Mg3MoO6 [R3] was studied in HSE06, where its calculated bandgap equals 3.85 eV.
Au2ICl [Cmme, no. 67] was studied in HSE06, where its calculated bandgap equals 2.33 eV.
Within HSE06, Lu2MgTe4 [Fd-3m, no. 227] is found to have a calculated bandgap of 1.36 eV.
Cs2ZnO2 [I4/mmm] was studied in DD-r²SCANH with spin-orbit coupling, where its calculated bandgap equals 5.04 eV.